Computed values

When Mg on Al's site next to N on O's site in alpha-Al2O3 (R-3c) (charge +3, spin 1/2, about C1 symmetry, nucleus: Al with 6 O at 1.84 to 1.97 Å, 2.73 Å from the atom with the most spin) is calculated with HSE06 (remark: the isotropic part lacks core polarization), the isotropic component of the aluminum-27 hyperfine interaction is 17.8 MHz and the ²⁷Al dipolar hyperfine coupling b (A_∥ = a_iso + 2b) is 2.38 MHz.